crystal & space group & case & method & remark & result & measured \\
\hline
BiIn3Au8 & P-6m2, No. 187 & - & MACE-MPA-0 (machine-learned potential) & without LO-TO splitting & highest phonon wavenumber at q = 0 (without LO–TO splitting) 143 1/cm & - \\
MoTiHfS6 & - & free-standing 2D crystal & DFT (PBEsol) & - & magnetic moment 0.10 μB per atom & - \\
VMoSi2 & Pmmm & - & PET-MAD-S 1.6 (machine-learned potential) & - & Hill-averaged shear modulus G_H 78.33 GPa; Young's modulus (Voigt–Reuss–Hill average) 205.0 GPa; ν (Hill average) 0.309; isotropic aggregate V_P 6.703 km/s; isotropic aggregate V_S 3.526 km/s; Debye temperature Θ_D from the average sound velocity 494.5 K & - \\
CSi7 & Pm, No. 6 & -4.5% uniaxial strain along [100], other dimensions held & r2SCAN meta-GGA & - & mean nearest-neighbour distance 2.103 angstrom; shortest center-to-vertex distance in the C coordination polyhedron 1.891 angstrom; maximum first-shell C–neighbour separation r_max 2.069 angstrom & - \\
Sn2Cu3Ag3 & Pmm2, No. 25 & +2% biaxial strain in the (001) plane & DFT (PBE) & - & DOS within ~0.2 eV of E_F 0.249 states/eV per atom & - \\
sanmartinite (WZnO4) & - & +1.5% uniaxial strain along [100], other dimensions held & HSE06@PBE & - & calculated smallest valence-to-conduction band gap at the same k-point 4.790 eV & - \\
WC-type MoN & - & +0.8% biaxial strain in the (0001) plane & PET-MAD-S 1.6 (machine-learned potential) & without LO-TO splitting & highest phonon wavenumber at q = 0 (without LO–TO splitting) 393 1/cm & - \\
MnGeO4 & Cmmm & - & DFT (PBE) & not the ground state & Debye temperature Θ_D from the average sound velocity 654.7 K & - \\
inverse perovskite BaLiH3 & - & - & DFT-LDA & - & compression modulus 45 GPa & - \\
Au2ClBr & Amm2 & - & DFT (PBEsol) & - & D_calc 10.16 g/cm3; mean nearest-neighbour distance 2.745 angstrom; unit cell dimension a 3.557 angstrom; lattice parameter b 4.022 angstrom; lattice parameter c 11.64 angstrom; average distance from the Au site to its first coordination shell 2.824 angstrom & - \\
Ca6AuSiN2 & Fm-3m & - & MACE-MPA-0 (machine-learned potential) & - & mean atomic volume 22.5 Å³/atom & - \\
HfSiO4 & F-43m, No. 216 & - & B3LYP & - & calculated VBM–CBM gap 6.55 eV & HfSiO4 (amorphous): band gap = 6.0 eV \\
NbSiC2 & P3m1, No. 156 & at 8 GPa & DFT (PBE) & doubtful: the average over energy may be far from the value at the Fermi level itself, and can even change the other way & DOS within ~0.4 eV of E_F 0.258 states/eV per atom & - \\
γ-P3N5 & Imm2 & -2.4% uniaxial strain along [001] & DFT (PBEsol) & - & energy relative to the unstrained structure 3.286 meV/atom; tension-positive uniaxial stress -4.522 GPa & - \\
CrBaSb2 & I4/mmm, No. 139 & at 2 GPa & DFT (PBE) & - & relative volume change -4.436 % & - \\
Al2Ga2N3As & Cm, No. 8 & +1% biaxial strain in the (010) plane & PET-MAD-S 1.6 (machine-learned potential) & - & mean atomic volume 13.5 Å³/atom & - \\